BF3 on fluorinated wurtzite ZnO(10-10) with 11.9 F/nm², coverage 0.75 per nm², intact by r²SCAN+rVV10 (remark: not checked against measurements; the surface is metastable, as it has a lower form) => adsorption energy, defined as E(adsorbate/surface) − E(surface) − E(free adsorbate) -1.31 eV
reaction Ni(acac)* → Ni(CH3C(O)CHC(CH2)O)* + H* on Ni/Si-terminated NiSi(111), acac: acetylacetonate by r²SCAN+rVV10//rev-vdW-DF2 (remark: the same calculation in rev-vdW-DF2 missed its lab check; the barrier may be far too high, as the path may not begin at the reactant's lowest pose) => Ea from the adsorbed reactant 1.26 eV
a-Al2O3 with a surface OH coverage of 7.2 per nm², reaction O-[C4H12NSi]* + MoO2Cl2 → O-MoOCl2(O[C4H12NSi])* at a full inhibitor layer of bis(dimethylamino)dimethylsilane (bound by SiMe2(NMe2)2 + H* → SiC4H12N* + C2H7N; 1.8 per nm²), 1.11 nm² cell by r²SCAN+rVV10 (remark: one patch of a glass that a learned potential made; the slab has a lower form) => Bader charge on the reacting Si atom in the transition state 3.04 e, Bader charge on the reacting Mo atom in the transition state 2.61 e
CH2NCH2* decomposition to CH2NCH* + H* over Mo/N-terminated β-Mo2N(001) by rev-vdW-DF2 (remark: the program warned about an electronic state) => C-H bond length in the transition state (breaking bond) 1.70 angstrom, modulus of the imaginary harmonic frequency of the transition structure on a rigid slab 732 cm^-1, net QTAIM charge on the adsorbate in the transition state -1.14 e, E_ZPE(TS) − E_ZPE(IS) -0.12 eV